First-principles data

| Compound | Symmetry | Case | Functional | Remark | Result |
|---|---|---|---|---|---|
| Ti4SiC3 | P63/mmc | - | DFT (r2SCAN) | - | heat of formation -0.99 eV/atom |
| zirconium tantalum tin selenide (ZrTa2SnSe8) | No. 10 | [010] axis strained by +2%, remaining dimensions unchanged | r2SCAN+rVV10 | doubtful: the cells may differ in a second way, such as a distortion that only some of them made, so their differences needn't come from the stated change | strain-induced change in total energy 2.617 meV atom⁻¹; axial stress under uniaxial loading (tensile positive) 1.442 GPa |
| calcium zinc oxide (CaZn2O3) | No. 71 | using the SrZn2O3 cell parameters | hybrid DFT (HSE06) | - | electron effective mass m* 0.29 m_e |
| bismuth trisulfide | No. 159 | biaxially strained by +1.6% in the (0001) plane | DFT (r2SCAN) | - | strain-induced change in total energy 2.084 meV atom⁻¹; direction-averaged in-plane stress σip (positive for tension) 0.819 GPa |
| calcium iron lead oxide (Ca2FePbO6) | No. 87 | - | hybrid DFT (HSE06) | not the ground state | total magnetic moment per atom 0.40 μB/atom |
| TiSn2S4Se2 | P-3m1 | - | r2SCAN+D3(BJ) | doubtful | electron effective mass m* 0.52 m_e |
| Sc5AgAu4 intermetallic | No. 123 | - | PET-OMat-S (machine-learned potential) | - | C44 43.19 GPa; νH 0.380; longitudinal acoustic velocity (polycrystalline average) 3.695 km s⁻¹; polycrystalline shear wave velocity 1.625 km s⁻¹; Debye temperature ΘD from the average sound velocity 201.8 K |
| C4H8CuN2O4 | No. 14 | under 6 GPa pressure | MVS | - | maximum local spin moment 0.612 Bohr magnetons |
| KGa6 intermetallic | No. 221 | - | DFT (LDA) | doubtful | density of electronic states g(E) within roughly 0.2 eV on either side of the Fermi level 0.368 states/eV per atom |
| C16H12N2O8PtS4 | No. 2 | under 2 GPa pressure | HSE06+D3(BJ) | doubtful: the cell isn't fully relaxed; without LO-TO splitting | highest-frequency Γ mode without LO–TO splitting 3284 cm⁻¹ |
| CsBrF6 | R-3m | - | DFT (PBEsol) | - | theoretical density 3.665 g cm⁻³; mean NN distance 2.039 Å; lattice parameter a 8.019 Å; length of lattice vector c 7.977 Å; average distance from the Cs site to its 12 nearest neighbors 3.185 Å |
| UAuCu4 | F-43m | +0.8% uniaxial strain along [001] | DFT (PBEsol) | not the ground state; doubtful: the run may have ended in a false, metastable or unconverged electronic or spin state | atomic volume 14.4 Å³/atom |
| V3Re5 | P4/mmm | - | PET-OMat-S (machine-learned potential) | without LO-TO splitting | highest-frequency Γ mode without LO–TO splitting 306 cm⁻¹ |
| magnesium zinc mercury arsenide (Mg4ZnHgAs4) | No. 156 | [0001] axis strained by -4.5%, remaining dimensions unchanged | HSEsol | - | calculated energy gap 0.58 eV |
| L12 ErPt3 | - | - | DFT (r2SCAN) | doubtful | density of electronic states g(E) within roughly 0.2 eV on either side of the Fermi level 2.458 states/eV per atom |
| Ni7Pd2 | P-31m | - | PBEsol+SOC | - | total magnetic moment per atom 0.57 μB/atom |